Calculated properties

When hexagonal MoP (-0.8% uniaxial strain along [0001]) is calculated with AM05, the D(E) averaged from about 0.2 eV below to about 0.2 eV above EF is 0.386 states/eV per atom, the Fermi velocity averaged over the Fermi surface is 6.285 10⁵ m/s, the ħω_p (directional average) is 5.613 eV, the Drude ħω_p (ab-plane component) is 5.337 eV, the intraband plasma energy for polarisation parallel to the c axis is 6.127 eV and the direction-averaged ρλ is 10.83 10⁻¹⁶ Ω m².